First-principles data

* europium titanate (No. 221): r2SCAN meta-GGA ΔE_f -3.5 eV atom⁻¹
* MoRe₂Te₄ (No. 2): DFT (PBE) ΔE_f -0.2 eV atom⁻¹
* Li₂MnAgP₂ (No. 132): r2SCAN meta-GGA largest local moment 3.55 μB, spontaneous magnetization 0.00 T, absolute spin polarisation at the Fermi level 0.0 %, E(lowest non-FM order) − E(FM) -5 meV per magnetic atom
* chromium(II) fluoride (No. 14): r2SCAN+U largest local moment 3.12 μB, spontaneous magnetization 1.19 T, E(lowest non-FM order) − E(FM) 2 meV per magnetic atom [experiment: ordered moment 3.96 μB (for Cr, 4.2 K)]